Task: estimate the r2SCAN meta-GGA result for Pt2PdGa (space group Fmmm) (remark: metallic, and in good metals electrons carry most of the heat).
Answer: electronic thermal conductivity by Wiedemann Franz at 300 K 33 W/(m K), bulk over shear modulus 3.74, longitudinal sound speed 4.24 km/s, transverse sound speed 1.88 km/s, mean sound speed 2.12 km/s, Debye temperature 257 K and minimum lattice thermal conductivity 0.74 W/(m K)

Q: What does r2SCAN meta-GGA give for AlZnY₃ (space group Cmcm, No. 63)?
A: The formation energy is -0.33 eV/atom.

Q: What does r2SCAN meta-GGA give for ScTi2 (space group Cmcm)?
A: The interband ε2 (3 eV) is 14 and the interband ε2 (5 eV) is 5.6.

Q: What does r2SCAN meta-GGA give for Ag2TeO4 (space group C2/m)?
A: The field gradient Vzz (Ag) is -8.45 ×10²¹ V/m², the field gradient's asymmetry (Ag) is 0.87, the field gradient Vzz (Te) is -27.9 ×10²¹ V/m² and the field gradient's asymmetry (Te) is 0.37.

Q: What does r2SCAN meta-GGA give for Ga₃Au₂Sr₂ (space group C2/m, No. 12)?
A: The absorption of a small sphere in water (400 to 700 nm) is 24 μm²/μm³ and the absorption of a small sphere in water (700 to 1350 nm) is 5.2 μm²/μm³.

Q: What does r2SCAN meta-GGA give for Rh₂Mg₂Ge₃ (space group C2/m, No. 12) (remark: metallic, and in good metals electrons carry most of the heat)?
A: The bulk over shear modulus is 2.23, the longitudinal sound speed is 5.21 km/s, the transverse sound speed is 2.76 km/s, the mean sound speed is 3.08 km/s, the Debye temperature is 360 K and the minimum lattice thermal conductivity is 0.92 W/(m K).

Q: What does r2SCAN meta-GGA give for Sn₃AuCu₄La₂ (space group P4̄m2, No. 115)?
A: The unscreened plasma energy of free electrons is 4.18 eV, the least unscreened plasma energy over polarisations is 3.23 eV, the lowest plasmon is 12.77 eV, the plasmonic quality −ε1/ε2 at 633 nm is 0.10, the sunlight absorbed by an opaque piece is 42 % and the daylight through a 10 nm film is 30 %.

Task: estimate the r2SCAN meta-GGA result for CuNi₂La₂ (space group P4/mbm, No. 127).
Answer: interband ε2 (0.5 eV) 86, interband ε2 (0.75 eV) 49, interband ε2 (1 eV) 43, interband ε2 (1.25 eV) 30, interband ε2 (1.5 eV) 27 and interband ε2 (2 eV) 22

Q: What does r2SCAN meta-GGA give for PtTl₂Na₂O₆ (space group C2/m, No. 12)?
A: The nearest neighbours (Pt–O) is 2.01 Å, the nearest neighbours (Tl–O) is 2.28 Å and the nearest neighbours (Na–O) is 2.37 Å.

Task: estimate the r2SCAN meta-GGA result for SnIn₂Pd₄Ca (space group R3̄m, No. 166).
Answer: states at Fermi level with spin-orbit coupling 0.34 per eV per atom

Task: estimate the r2SCAN meta-GGA result for AlZrY₂N (space group P4/mmm, No. 123).
Answer: permittivity at 633 nm (ε1) 7.5 and permittivity at 633 nm (ε2) 27

Q: What does r2SCAN meta-GGA give for Tm₂O₂S (thulium oxysulfide) (space group P3̄m1, No. 164)?
A: The distance to the next valence band is 0.00 eV.